HfSiO4 (I41/amd), vacancy of O, charge -1, spin 1/2, about Cs symmetry, nucleus: O with 1 Si at 1.69 Å and 2 Hf at 2.09 to 2.23 Å, 3.94 Å from the atom with the most spin, mean of 2 alike
functional: DD-PBE0 on HSE06 geometries
remark: this charge is never the stable one; the sign means little, as η is near 1
quadrupole coupling eQVzz/h of ¹⁷O: 2.84 MHz

beta-Ga2O3 (C2/m), interstitial O, charge +1, spin 1/2, about C1 symmetry, nucleus: O with 3 Ga at 1.84 to 1.96 Å, 2.44 Å from the atom with the most spin
functional: r2SCAN on HSE06 geometries
quadrupole coupling eQVzz/h of ¹⁷O: 5.03 MHz
net spin on the atom (in its Voronoi cell): 0.015 electrons